hexagonal Ta₂WMoP₄ (112̄0) (P6̄m2, hexagonal), 4.9 Å thick | SevenNet-0 (machine-learned potential) | E_surf: 1.58 J/m2
rhombohedral Ti₄NbMo₃C₄ (R3m, rhombohedral), neutral antisite Mo on the Ti sublattice (site 1 of 2), calculated in a cell of 24 atoms | r2SCAN+D3(BJ)-ATM | near-Fermi-level density of states (DOS, window half-width ≈ 0.4 eV): 0.738 states/eV per atom